formula; symmetry; system; method; remark; quadrupole interaction constant eQV_zz/h for zirconium-91 [MHz]; Voronoi atomic spin population ρ [electrons]
monoclinic zirconia; P2₁/c; (Ca(Zr)–Si(Zr)) defect complex, charge -1, spin 1/2, about C1 symmetry, nucleus: Zr with 7 O at 2.07 to 2.26 Å, 2.26 Å from the atom with the most spin; DD-PBE0 on HSE06 geometries; this charge is never the stable one; -34.8; -0.015
ordered Hf₀.₅Zr₀.₅O₂; Pc; (Al(Zr)–Sc(Hf)) defect complex, polar orthorhombic phase, Hf and Zr in alternate (001) planes, charge -1, spin 1/2, about C1 symmetry, nucleus: Zr with 7 O at 2.01 to 2.41 Å, 2.41 Å from the atom with the most spin; DD-PBE0 on HSE06 geometries; this charge is never the stable one; -35.4; -0.010